Calculated properties

## CoIrNi2Si8 (R-3m)
DFT (LDA) results
remark: doubtful: it includes the strain energy of another functional's geometry
formation energy referenced to the R-3m phases of CoNiSi4 and IrNiSi4: 9.310 meV atom⁻¹